DFT results

1. amorphous InGaZnO4 (cooled at 3 K/ps), O atom (bonded to 1 In, 1 Ga and 1 Zn; to 2 In, 1 Ga and 1 Zn without the defect; 2.87 Å from the defect) at an O vacancy holding two H (charge +2; as one H on metal and a hydroxyl; the missing O was bonded to 1 In, 1 Ga and 1 Zn; nearest metals In at 2.0 Å, Ga at 2.0 Å, Zn at 2.5 Å, Zn at 2.9 Å and Ga at 2.9 Å): HSE06 on r2SCAN geometries (remark: such values missed their lab check; a learned potential made the glass; the sign means little, as η is near 1) ¹⁷O quadrupolar coupling constant C_Q 3.09 MHz